Simulation summary

formula; symmetry; case; functional; remark; least vertical distance from the holes' band to the next, near its edge, in HSE06 [eV]
tetragonal Pb8MnTi7O24; P4mm; carriers: holes; HSE06; without spin-orbit coupling; 0.00
cubic Be3WN4; P-43m; carriers: holes; HSE06; -; 0.18
ZrNH; F-43m; -; HSE06; or more; 3.00